C30H24N10O2 in P-1
functional: r2SCAN+rVV10
average atomic basin volume of carbon from Bader analysis: 9.8 Å³
average atomic basin volume of hydrogen from Bader analysis: 5.7 Å³
average atomic basin volume of oxygen from Bader analysis: 17.4 Å³
average atomic basin volume of nitrogen from Bader analysis: 14.3 Å³

Ra$_3$SrCa$_2$W$_2$O$_{12}$ in R3
functional: r2SCAN
average atomic basin volume of radium from Bader analysis: 25.3 Å³
average atomic basin volume of strontium from Bader analysis: 17.9 Å³
average atomic basin volume of calcium from Bader analysis: 11.0 Å³
average atomic basin volume of tungsten from Bader analysis: 8.5 Å³
average atomic basin volume of oxygen from Bader analysis: 14.0 Å³